Task: estimate the r²SCAN+rVV10 result for initially bare anatase TiO2(101), after adsorbing 7.8 HF per nm² (1.16 nm² cell) (remark: a rebuilt layer, which a real surface needn't reach).
Answer: mean net atomic charge (Bader) before modification, surface Ti that gains 1 added F neighbours 2.31 e, mean net atomic charge (Bader) after modification, surface Ti with 1 added F neighbours 2.40 e, mean Ti–O back-bond length before modification, for back bonds that stay intact, surface Ti bonded to 1 of the added F 1.956 Å and average length of the unbroken Ti–O back bonds after surface modification, for surface Ti atoms with 1 added F attached 1.950 Å

Q: What does r²SCAN+rVV10 give for initially bare bixbyite In2O3(111), after replacing 5.1 O per nm² by S (1.78 nm² cell)?
A: The mean net atomic charge (Bader) before modification, surface In that gains 2 added S neighbours is 1.92 e, the mean net atomic charge (Bader) after modification, surface In with 2 added S neighbours is 1.70 e, the mean In–O back-bond length before modification, for back bonds that stay intact, surface In bonded to 2 of the added S is 2.212 Å and the average length of the unbroken In–O back bonds after surface modification, for surface In atoms with 2 added S attached is 2.188 Å.

Q: What does r²SCAN+rVV10 give for HF-treated amorphous HfO2 (bare before treatment, 10.0 HF/nm² adsorbed) (simulation cell with a 1.20 nm² cross-section parallel to the surface) (remark: a rebuilt layer, which a real surface needn't reach; one patch of a glass that a learned potential made)?
A: The mean net atomic charge (Bader) before modification, surface O that gains 1 added H neighbours is -1.32 e, the mean net atomic charge (Bader) after modification, surface O with 1 added H neighbours is -1.29 e, the mean O–Hf back-bond length before modification, for back bonds that stay intact, surface O bonded to 1 of the added H is 2.081 Å and the average length of the unbroken O–Hf back bonds after surface modification, for surface O atoms with 1 added H attached is 2.188 Å.

Q: What does r²SCAN+rVV10 give for the Al(100) surface carrying 9.4 adsorbed oxygen atoms per nm², with no termination before adsorption (simulation cell with a 1.27 nm² cross-section parallel to the surface) (remark: a rebuilt layer, which a real surface needn't reach)?
A: The mean net atomic charge (Bader) before modification, surface Al that gains 3 added O neighbours is 0.00 e, the mean net atomic charge (Bader) after modification, surface Al with 3 added O neighbours is 2.04 e, the mean Al–Al back-bond length before modification, for back bonds that stay intact, surface Al bonded to 3 of the added O is 2.834 Å and the average length of the unbroken Al–Al back bonds after surface modification, for surface Al atoms with 3 added O attached is 2.985 Å.

Q: What does r²SCAN+rVV10 give for initially bare monoclinic ZrO2(-111), after replacing 5.3 O per nm² by 2 Cl each (1.33 nm² cell) (remark: a rebuilt layer, which a real surface needn't reach)?
A: The average Bader charge before modification on lifted surface Zr bonded to 6 added Cl is 2.65 e and the average Bader charge after modification on lifted surface Zr bonded to 6 added Cl is 2.40 e.

Q: What does r²SCAN+rVV10 give for the Cu(100) surface carrying 7.9 adsorbed oxygen atoms per nm², with no termination before adsorption (simulation cell with a 1.01 nm² cross-section parallel to the surface)?
A: The mean net atomic charge (Bader) before modification, surface Cu that gains 2 added O neighbours is -0.02 e, the mean net atomic charge (Bader) after modification, surface Cu with 2 added O neighbours is 0.50 e, the mean Cu–Cu back-bond length before modification, for back bonds that stay intact, surface Cu bonded to 2 of the added O is 2.499 Å and the average length of the unbroken Cu–Cu back bonds after surface modification, for surface Cu atoms with 2 added O attached is 2.553 Å.

Q: What does r²SCAN+rVV10 give for initially bare InP(110), after adsorbing 6.1 HCl per nm² (1.47 nm² cell) (remark: a rebuilt layer, which a real surface needn't reach)?
A: The mean net atomic charge (Bader) before modification, surface In that gains 1 added Cl neighbours is 0.90 e, the mean net atomic charge (Bader) after modification, surface In with 1 added Cl neighbours is 1.15 e, the mean In–P back-bond length before modification, for back bonds that stay intact, surface In bonded to 1 of the added Cl is 2.533 Å and the average length of the unbroken In–P back bonds after surface modification, for surface In atoms with 1 added Cl attached is 2.532 Å.

Q: What does r²SCAN+rVV10 give for a reconstructed, initially bare β-Ga2O3(010) surface with 10.2 HCl/nm² adsorbed (simulation cell with a 1.37 nm² cross-section parallel to the surface) (remark: a rebuilt layer, which a real surface needn't reach)?
A: The average Bader charge before modification on lifted surface Ga bonded to 3 added Cl is 1.88 e, the average Bader charge after modification on lifted surface Ga bonded to 3 added Cl is 1.72 e, the mean intact Ga–O back-bond length prior to modification for a raised surface Ga atom that binds 3 added Cl is 1.829 Å and the average length of the remaining back bonds to O on the modified surface, for lifted surface Ga binding 3 added Cl is 1.907 Å.